ωB97M-V/C-PCM//B3LYP-D4 run on the aqueous cleavage of the Si-N bond of Si(OPO(OH)2)(OH)2-NHSiH3 (a cluster model of nitride in phosphoric acid) by F⁻, 3 further explicit waters, etchant at 1 mol/L, associative path (remark: this method missed its lab check) finished: Gibbs energy of the reactant complex relative to the separated reactants (25 °C) = -39.8 kJ/mol, Gibbs energy of the first transition state relative to the separated reactants (Si-F forms and H transfer, 25 °C) = -14.6 kJ/mol, Gibbs energy of the first intermediate relative to the separated reactants (adduct, 25 °C) = -47.1 kJ/mol, Gibbs energy of the second transition state relative to the separated reactants (2 H transfers, 25 °C) = 4.2 kJ/mol, Gibbs energy of the second intermediate relative to the separated reactants (adduct, 25 °C) = -43.9 kJ/mol, Gibbs energy of the third transition state relative to the separated reactants (Si-N breaks, 25 °C) = -37.8 kJ/mol